Simulation summary

According to DFT-LDA, a rutile-type TiO2–HfO2 superlattice with (101) interfaces (alternating 1 and 3 cation planes, zero stress, space group Pc, ideal rutile axes) (remark: not checked against measurements) has a lattice constant a of 4.732 Å, a lattice constant b of 4.747 Å, a lattice constant c of 3.129 Å, a volume per formula unit of 35.14 Å³ and a largest deviation of a cell angle from 90° of 0.2 degrees.